Crystal	Space group	Case	Method	Ionization energy [eV]
wolframite-type ScTaO4	P2/c	(001) surface, 7.7 Å film	DFT-PBEsol	6.52
diaspore (HAlO$_2$)	Pnma, no. 62	(110) surface, 6.9 Å thick film	DFT-HSE06	7.16